Simulation summary

compound; symmetry; method; remark; alloy formation enthalpy from the C2/m parent compounds Co2Pt2Ni3 and Co2Cu2Ni3 [meV per atom]
Co4CuNi6Pt3; P1; hybrid DFT (HSE06); doubtful: it includes the strain energy of another functional's geometry; -3.115